{"compound": "EtOH adsorbed on chlorinated monoclinic HfO2(-111), with 2.3 terminal Cl and 6.9 bridging Cl per nm²", "system": "coverage 0.76 per nm², intact", "method": "HSE06-D3//r2SCAN+rVV10", "remark": "not checked against measurements", "ΔE_ads (negative means binding) [eV]": -0.58}
{"compound": "gaseous BCl2(NHMe)", "system": "name: dichloro(methylamino)borane", "method": "r2SCAN-D4//ωB97X-D3(BJ)", "remark": "not checked against measurements; the ion is at best metastable; a dipole-bound anion wouldn't show in this basis", "adiabatic electron affinity E_ea [eV]": -0.48}
{"compound": "zinc-blende gallium(III) phosphide", "space_group": "F-43m", "system": "phosphorus–gallium divacancy (V_P–V_Ga), charge +2, spin 1, about Cs symmetry, nucleus: P with 3 Ga at 2.35 to 2.36 Å, with the most spin", "method": "DD-PBE0 on HSE06 geometries", "atomic spin population (Voronoi partitioning) [electrons]": 0.515}
{"compound": "the reaction CH3CH(CH3)NCCH2* → CH3C(CH3)NCCH2* + H* on Ni/Si-terminated NiSi(111)", "method": "RPBE//rev-vdW-DF2", "remark": "not checked against measurements", "energy change of the surface reaction, each species adsorbed on its own [eV]": 0.32}
{"compound": "gas-phase dissociation InMe2(SH)⁻ → InMe(SH) + CH3⁻", "method": "ωB97M-V//ωB97X-D3(BJ)", "remark": "not checked against measurements", "energy change on dissociation at 0 K [eV]": 3.26}
{"compound": "surface reaction Ta(HI)NI2* → TaNI2* + HI* on the N termination of ε-phase TaN(10-11)", "method": "RPBE//rev-vdW-DF2", "remark": "the saddle is mainly another motion than the bond's breaking; further bonds break past the saddle", "E_TS − E_IS, with the adsorbed reactant as initial state [eV]": 0.62}
{"compound": "gaseous HfBr4", "system": "name: hafnium tetrabromide", "method": "PBE0-D3(BJ)//ωB97X-D3(BJ)", "remark": "not checked against measurements", "vertical ionisation energy (VIE) [eV]": 10.39, "adiabatic ionisation potential (AIP) [eV]": 10.29, "vertical electron affinity (VEA) [eV]": 0.86, "adiabatic electron affinity E_ea [eV]": 1.29, "anion vertical detachment energy [eV]": 2.18}
{"compound": "step in which adsorbed CH2C(CH)O and adsorbed O react to give adsorbed CH2C(C)O and adsorbed OH on Ru(0001)", "method": "r2SCAN+rVV10//rev-vdW-DF2", "remark": "the same calculation in rev-vdW-DF2 missed its lab check", "activation energy relative to the separately adsorbed reactants [eV]": 1.64}
{"compound": "bare W(100) surface", "system": "one impact of a neutral 8 eV He atom, incident along the normal, on a line that passes 1.16 Å from W at the top and 1.63 Å from W at the top, slab at 0 K, at the moment of the greatest force on the projectile", "method": "r2SCAN molecular dynamics", "remark": "one trajectory, not a mean", "instantaneous force on the projectile [eV/Å]": 17.6, "distance r from the incident particle to the nearest W atom [angstrom]": 1.35, "depth of the projectile relative to the highest host atom (positive below, negative above) [angstrom]": -0.52, "kinetic energy E_kin of the bombarding particle [eV]": 0.75}
{"compound": "bond scission in adsorbed C2H2 to give 2 CH* on Ni(111)", "method": "harmonic transition-state theory on RPBE//rev-vdW-DF2", "log10(k_1/s⁻¹), forward step, T = 200 °C": 1.8, "log10(k_1/s⁻¹), forward step, T = 300 °C": 3.8, "log10(k_1/s⁻¹), forward step, T = 400 °C": 5.2, "log10 of the reverse rate constant in s⁻¹ at 300 °C, per site at unit coverages": 6.2, "log10 γ at 300 °C, γ = reaction probability per gas-surface collision": 0.0}
{"compound": "zinc-blende gallium(III) arsenide", "system": "Ti interstitial (Ti_i), in the growth that favours it most, with chemical potentials relative to the elements of -1.32 eV for Ti", "method": "r2SCAN with HSE06 band edges", "remark": "a lower state may be missing; not checked against measurements", "E_f(q = +2, E_F = E_VBM) [eV]": 1.67, "E_f(q = +1, E_F = E_VBM) [eV]": 2.10, "defect formation enthalpy with the Fermi energy at midgap [eV]": 2.78}
{"compound": "quartz (silicon dioxide)", "space_group": "P3221", "system": "vacancy-As pair (V_Si–As_Si), charge 0, spin 1/2, about C1 symmetry, nucleus: O with 1 O at 1.33 Å and 1 Si at 1.69 Å, part of the defect, 1.33 Å from the atom with the most spin", "method": "r2SCAN on HSE06 geometries", "¹⁷O quadrupolar coupling constant C_Q [MHz]": -12.9, "atomic spin population (Voronoi partitioning) [electrons]": 0.272}
{"compound": "coherent epitaxial Mo film on Os(0001)", "method": "r2SCAN+rVV10", "remark": "this method missed its lab check on wetting", "ΔE per atom for adding monolayer 1 from unstrained bulk metal (< 0 for wetting) [eV]": 0.03, "ΔE_f (ML 2) per atom vs. unstrained bulk metal [eV]": 0.38, "ΔE_f (ML 3) per atom vs. unstrained bulk metal [eV]": 0.41, "difference in surface energy between the 1 ML-covered and clean substrate, film atoms referenced to the bulk metal [J/m^2]": 0.07, "monolayer binding energy per adatom, relative to atoms in vacuum, for the first ML (> 0 if bound) [eV]": 5.96, "burial energy per atom of the first monolayer, below the substrate's top layer [eV]": -0.10}
{"compound": "pristine Rh(111)", "system": "O atom (bonded to H, and to 3 Rh of the surface) of intact adsorbed OH, coverage 1.01 per nm²", "method": "RPBE ΔSCF on r2SCAN+rVV10 geometries", "O 1s binding energy (referenced to the Fermi level, calibrated to one measured line) [eV]": 531.31}
{"compound": "a-In–Ga–Zn–O with cation ratio In:Ga:Zn = 4:2:3", "system": "O atom (neighbours Ga at 1.83 Å (which has 3 O), In at 2.11 Å (6 O), In at 2.14 Å (4 O); 2.7 Å from the defect) at an O vacancy holding one H (charge 0; as H on metal; the missing O was bonded to 1 In, 1 Ga and 2 Zn; nearest metals In at 1.7 Å, In at 2.2 Å, In at 2.3 Å, Zn at 2.9 Å and Ga at 3.4 Å)", "method": "r2SCAN meta-GGA", "remark": "not checked against measurements; a learned potential made the glass; this form is never the stable one in HSE06", "isotropic ¹⁷O hyperfine constant a_iso [MHz]": -33.4, "smallest-magnitude principal value of the ¹⁷O hyperfine tensor [MHz]": -26.1, "¹⁷O hyperfine tensor eigenvalue of second-largest magnitude [MHz]": -26.2, "¹⁷O hyperfine coupling A_zz (largest-magnitude principal value) [MHz]": -48.0}
{"compound": "gas-phase reaction BiH2(OMe) → BiH3 + HCHO", "method": "ωB97M-V//PBE0-D3(BJ)", "remark": "not checked against measurements", "enthalpy of reaction at 298 K [kJ mol⁻¹]": 78.7, "ΔG_r at 298 K and 1 bar [kJ mol⁻¹]": 37, "ΔG_r at 500 K and 1 bar [kJ mol⁻¹]": 8, "ΔG_r at 700 K and 1 bar [kJ mol⁻¹]": -20}